First-principles data

formula, space group, case, method, remark, result
"InGaZnO4 (amorphous, low density, 5.53 g/cm³)", -, "O atom (bonded to 2 In and 1 Zn; 3.18 Å from the defect) at interstitial H (charge +1; as a hydroxyl; nearest metals In at 2.6 Å, Ga at 2.6 Å, In at 3.0 Å, Ga at 3.0 Å and Zn at 3.5 Å)", LAK on r²SCAN geometries, such values missed their lab check; a learned potential made the glass; includes a lasting rearrangement of the glass, C_Q(¹⁷O) 5.24 MHz
quartz (SiO2), #154, interstitial Zn atom (Zn_{i}), r²SCAN with HSE06 band edges, a lower state may be missing; a charge may not be stable; the host's gap may be too narrow; the carriers probably lie mostly on the host's atoms, E(+1/0) - E_VBM 4.70 eV; E_CBM - E(+1/0) 3.09 eV